* rhombohedral KLi6BiO6 (#166), ε_[1-100] = +0.5%, uniaxial: GLLB-SC (remark: doubtful) hole mass (harmonic mean over directions) 1.750 m_e
* tetragonal Ag2GaVTe4 (#82), ε_[001] = +2%, uniaxial: LDA magnetic moment 0.2 μB per atom
* LiNO3 (R-3c), +0.5% uniaxial strain along [11-20]: PET-MAD-S 1.6 (machine-learned potential) volume 10 Å³ per atom
* rhombohedral Na2Br3 (#167): HSEsol calculated band gap 0.0 eV
* Nb4AsP3 (Pmm2), -2% biaxial strain in the (001) plane: PET-OMat-S (machine-learned potential) volume 16 Å³ per atom
* cubic Ni3Ga (#221): CHGNet 0.3.0 (machine-learned potential) longitudinal speed of sound in a polycrystal 4.986 km/s, transverse speed of sound in a polycrystal 1.968 km/s, elastic Debye temperature 294.8 K
* rhombohedral Mg3Zn4O7 (#160), R3m ordering, 29% unlike pairs: GGA-PBE calculated smallest direct gap 1.218 eV
* Ni2SeTe, sheet: GGA-PBE (remark: doubtful) work function 4.9 eV